Crystal; Symmetry; Case; Method; Result
Hg2CdSe3; P3m1; (11-20)-oriented surface, 6.5 Å film; HSE06 hybrid DFT; calculated lowest direct band-gap energy E_dir 1.715 eV
chalcopyrite silver selenogallate; I-42d; (110)-oriented surface, 8.4 Å film; PET-MAD-S 1.6 (machine-learned potential); surface energy per unit area 0.35 J m-2